Within r2SCAN, an O atom (bonded to 2 In and 1 Ga at 1.83 to 2.10 Å) in InGaZnO₄ in the amorphous phase (defect-free quenched configuration #6) (remark: such values missed their lab check; a learned potential made the glass) is found to have a ¹⁷O quadrupole coupling C_Q (eQV_zz/h) of 3.96 MHz and a quadrupole asymmetry parameter η of 0.23.
An O atom (bonded to 3 In and 1 Zn; 3.71 Å from the defect) at an O vacancy (charge 0; the missing O was bonded to 4 In; nearest metals In at 1.7 Å, In at 2.2 Å, In at 2.3 Å, In at 2.6 Å and Zn at 3.1 Å) in amorphous oxide of In and Zn in the atomic ratio 1:1 was studied in LAK on r²SCAN geometries (remark: such values missed their lab check; a learned potential made the glass; includes a lasting rearrangement of the glass), where its ¹⁷O quadrupole coupling C_Q (eQV_zz/h) equals -1.70 MHz.
Within LAK on r²SCAN geometries, an O atom (bonded to 2 In and 1 Ga at 1.84 to 2.24 Å) in amorphous oxide of In and Ga in the atomic ratio 2:1 (defect-free quenched configuration #1) (remark: such values missed their lab check; a learned potential made the glass) is found to have a ¹⁷O quadrupole coupling C_Q (eQV_zz/h) of 4.06 MHz.
An O atom (bonded to 2 Ga and 1 Zn; 2.58 Å from the defect) at interstitial H (charge -1; as a hydroxyl; nearest metals Zn at 2.5 Å, Ga at 2.5 Å, In at 2.7 Å, Ga at 2.8 Å and Ga at 2.8 Å) in amorphous oxide with a metal composition of In:Ga:Zn = 2:2:1 was studied in LAK on r²SCAN geometries (remark: such values missed their lab check; a learned potential made the glass; metals trap two of the electrons, and in HSE06 such forms are almost never as stable as charge +1), where its ¹⁷O quadrupole coupling C_Q (eQV_zz/h) equals 5.20 MHz.
An O atom (bonded to 3 In; 3.79 Å from the defect) at an O vacancy (charge 0; the missing O was bonded to 3 In; nearest metals In at 1.7 Å, In at 2.0 Å, In at 2.6 Å, In at 3.8 Å and In at 3.8 Å) in In₂O₃ in the amorphous phase was studied in r2SCAN (remark: such values missed their lab check; a learned potential made the glass; it may ionize in a larger cell), where its ¹⁷O quadrupole coupling C_Q (eQV_zz/h) equals 3.66 MHz and its quadrupole asymmetry parameter η equals 0.55.
Within HSE06 on r²SCAN geometries, an O atom (bonded to 1 In, 2 Ga and 1 Zn; 2.48 Å from the defect) at interstitial H (charge -1; as H on metal; nearest metals Ga at 1.7 Å, Ga at 1.7 Å, Ga at 2.8 Å, Ga at 3.1 Å and Zn at 3.3 Å) in amorphous In-Ga-Zn oxide (In:Ga:Zn = 2:1:1) (remark: such values missed their lab check; a learned potential made the glass; usually not the lowest form at this charge) is found to have a ¹⁷O quadrupole coupling C_Q (eQV_zz/h) of 4.58 MHz.
An O atom (bonded to 4 In; 3.06 Å from the defect) at an O vacancy holding two H (charge +2; as one H on metal and a hydroxyl; the missing O was bonded to 3 In; nearest metals In at 2.1 Å, In at 2.5 Å, Zn at 2.8 Å, In at 2.9 Å and Zn at 3.4 Å) in amorphous oxide with a metal composition of In:Ga:Zn = 4:2:3 was studied in r2SCAN (remark: such values missed their lab check; a learned potential made the glass), where its ¹⁷O quadrupole coupling C_Q (eQV_zz/h) equals 2.12 MHz and its quadrupole asymmetry parameter η equals 0.41.
An O atom (bonded to 3 In; 3.69 Å from the defect) at an O vacancy holding one H (charge -1; as H on metal; the missing O was bonded to 3 In and 1 Ga; nearest metals In at 1.6 Å, In at 1.7 Å, In at 2.5 Å, In at 3.3 Å and In at 3.4 Å) in amorphous oxide with a metal composition of In:Ga:Zn = 4:1:1 was studied in r2SCAN (remark: such values missed their lab check; a learned potential made the glass; it may ionize in a larger cell; metals trap two of the electrons, and in HSE06 such forms are almost never as stable as charge +1), where its ¹⁷O quadrupole coupling C_Q (eQV_zz/h) equals 5.77 MHz and its quadrupole asymmetry parameter η equals 0.43.
An O atom (bonded to 1 Ga and 2 Zn; 3.15 Å from the defect) at an O vacancy (charge +2; the missing O was bonded to 2 Ga and 2 Zn; nearest metals Zn at 2.4 Å, Ga at 2.4 Å, Zn at 2.5 Å, Ga at 3.0 Å and Zn at 3.1 Å) in amorphous oxide with a metal composition of In:Ga:Zn = 1:3:6 was studied in r2SCAN (remark: such values missed their lab check; a learned potential made the glass), where its ¹⁷O quadrupole coupling C_Q (eQV_zz/h) equals 6.02 MHz and its quadrupole asymmetry parameter η equals 0.28.
Within LAK on r²SCAN geometries, an O atom (bonded to 1 In, 1 Ga and 3 Zn; 3.83 Å from the defect) at interstitial H (charge -1; as a hydroxyl; nearest metals Zn at 2.6 Å, Ga at 2.6 Å, Ga at 2.7 Å, In at 3.3 Å and In at 3.3 Å) in amorphous oxide with a metal composition of In:Ga:Zn = 1:3:2 (remark: such values missed their lab check; a learned potential made the glass; metals trap two of the electrons, and in HSE06 such forms are almost never as stable as charge +1) is found to have a ¹⁷O quadrupole coupling C_Q (eQV_zz/h) of 1.88 MHz.
An O atom (bonded to 3 In and 1 Ga; 2.75 Å from the defect) at an O vacancy (charge 0; the missing O was bonded to 3 In; nearest metals In at 1.8 Å, In at 1.8 Å, In at 2.1 Å, Ga at 3.6 Å and Zn at 3.7 Å) in amorphous oxide with a metal composition of In:Ga:Zn = 3:1:2 was studied in LAK on r²SCAN geometries (remark: such values missed their lab check; a learned potential made the glass), where its ¹⁷O quadrupole coupling C_Q (eQV_zz/h) equals -2.69 MHz.
An O atom (neighbours Ga at 1.84 Å (which has 3 O), Ga at 1.95 Å (4 O), In at 2.20 Å (6 O); 2.4 Å from the defect) at an O vacancy holding one H (charge +1; as H on metal; the missing O was bonded to 1 In and 2 Ga; nearest metals Ga at 1.8 Å, Ga at 2.2 Å, In at 2.3 Å, In at 3.2 Å and Ga at 3.2 Å) in amorphous oxide of In and Ga in the atomic ratio 3:1 was studied in HSE06 on r²SCAN geometries (remark: such values missed their lab check; a learned potential made the glass), where its ¹⁷O quadrupole coupling C_Q (eQV_zz/h) equals 4.34 MHz and its quadrupole asymmetry parameter η equals 0.57.